Computed values

| Crystal | Case | Theory | Remark | Fermi level above the amorphous InGaZnO4 VBM at which charge states +4 and +2 have equal formation energy [eV] | Fermi level above the amorphous InGaZnO4 VBM at which charge states +2 and 0 have equal formation energy [eV] |
|---|---|---|---|---|---|
| an O vacancy with 2 N in place of 2 O beside it near the interface of amorphous SiO2 on amorphous InGaZnO4 (model 2) | 0.5 Å into the amorphous InGaZnO4 from interface 2 | HSE06 | one site in one model; the glass itself may hold the carrier; the defect moves or rebonds away from this site; includes a wider rearrangement of the stack; an unsure charge correction; this method missed its lab check | 1.81 | 1.92 |